Within PBEsol+D3, ZnO (R3m, rhombohedral) (biaxially strained by -2% in the (101̄0) plane) is found to have a hole mass (harmonic mean over directions) of 0.452 m_e. In the lab, unstrained ZnO (P63mc) shows a hole mass of 0.59 m_e (overall value).

SnPt₂S₃Se₃ (P3m1, trigonal) (-2.4% biaxial strain in (0001), no Poisson relaxation) was studied in EV93, where its hole mass (harmonic mean over directions) equals 0.612 m_e.

InS (Pnnm, orthorhombic) (uniaxially strained by +1.5% along [001]) was studied in GLLB-SC, where its hole mass (harmonic mean over directions) equals 0.824 m_e.

Within TASK, CO₂ (P4₂/mnm, tetragonal) (remark: doubtful) is found to have a hole mass (harmonic mean over directions) of 3.494 m_e.

Mg₃Sb₂O₈ (Cmce, orthorhombic) was studied in mBJ (remark: doubtful), where its hole mass (harmonic mean over directions) equals 3.175 m_e.

AgCd₂AlS₄ (Ama2, orthorhombic) was studied in DFT (r2SCAN), where its hole mass (harmonic mean over directions) equals 0.507 m_e and its energy relative to the I-42m order equals 66.74 meV/atom.

Within DFT (r2SCAN), CsNa₂P (Pmmn, orthorhombic) is found to have a hole mass (harmonic mean over directions) of 1.281 m_e.

Within DFT (r2SCAN), BaBi₂HfO₆ (R3, rhombohedral) (+1.5% shear, axes [0001] and [11̄00]) (remark: doubtful) is found to have a hole mass (harmonic mean over directions) of 2.071 m_e.

RbKHfCl₆ (I4̄, tetragonal) was studied in LAK (remark: doubtful), where its hole mass (harmonic mean over directions) equals 2.044 m_e.

Within DFT (r2SCAN), NaCuCdS₂ (P3m1, trigonal) (P = 3 GPa) (remark: doubtful) is found to have a hole mass (harmonic mean over directions) of 0.366 m_e.

HfSiC₂ (P6₃mc, hexagonal) was studied in DFT (PBEsol), where its hole mass (harmonic mean over directions) equals 0.381 m_e.

MgSnO₃ (R32, rhombohedral) was studied in DFT (r2SCAN) (remark: doubtful), where its hole mass (harmonic mean over directions) equals 2.140 m_e.